Simulation summary

r2SCAN gives Mo substituted at the Ru position in non-crystalline Ru50Zr50 (averaged over sites) (remark: this method missed its lab check; a learned potential made the glass; some hops differ from the host atom's; sites were chosen for an easy hop of the host's atom) a ΔEa vs Ru self-diffusion, vacancy hop (barrier difference − binding) of 0.28 eV.

r2SCAN predicts that W substituted at the Ru position in non-crystalline Ru72B28 (averaged over sites) (remark: this method missed its lab check; a learned potential made the glass; other atoms move most in some hops; sites were chosen for an easy hop of the host's atom) has a ΔEa vs Ru self-diffusion, vacancy hop (barrier difference − binding) of -0.05 eV.